Formula; Space group; Method; ΔEf [eV atom⁻¹]
tetragonal HfTiPd2; P4/mmm, No. 123; r²SCAN; -0.6
tetragonal Pb8Te; I4/mmm, No. 139; r²SCAN; 0.0
orthorhombic Sr2Ni9Ga; Cmmm, No. 65; r²SCAN; -0.1
tetragonal CaAg2Ga2; P4/nmm, No. 129; r²SCAN; -0.3